First-principles data

Ir3Ti2Li (P4/mmm) was studied in r2SCAN, where its V/N equals 13.9 Å³ per atom. Within r2SCAN, ZnRb2GeSe4 (I-42m) is found to have a V/N of 28.5 Å³ per atom. HfSe2I2 (C2/m) was studied in HSE06+D3, where its net magnetization equals 0.00 Bohr magnetons per atom. ZrPbO4 (I41/a) was studied in r2SCAN+rVV10, where its bulk elastic modulus equals 178 GPa. ytterbium(II) oxide (Fm-3m) was studied in r2SCAN, where its mass density equals 11.56 g/cc, its signed distance to the hull of all other phases (positive above) equals -152 meV atom⁻¹ and its E_coh equals 5.61 eV/atom. Zn3MgO4 (Cm) was studied in r2SCAN, where its optical dielectric constant calculated with r2SCAN equals 3.80. TiHf2N (Immm) was studied in r2SCAN+rVV10, where its V/N equals 16.1 Å³ per atom. Tl2Nb3S6 (R32) was studied in r2SCAN, where its mass density equals 6.05 g/cc, its signed distance to the hull of all other phases (positive above) equals -4 meV atom⁻¹, its E_coh equals 4.90 eV/atom and its density of states at the Fermi energy equals 0.27 per eV per atom. Within r2SCAN+rVV10, GaHo2Te (Cmcm) is found to have a mass density of 8.60 g/cc, a signed distance to the hull of all other phases (positive above) of -3 meV atom⁻¹ and a density of states at the Fermi energy of 0.60 per eV per atom. Sn2ZnHgAs4 (I-4) was studied in r2SCAN+rVV10, where its bulk elastic modulus equals 61 GPa. InAuZr (F-43m) was studied in a fit to the RPA's screening (on r2SCAN's bands), where its screening parameter μ equals 1.33 Å⁻¹. Within PBEsol, HfNi2Si (Pnma) is found to have a V/N of 13.2 Å³ per atom.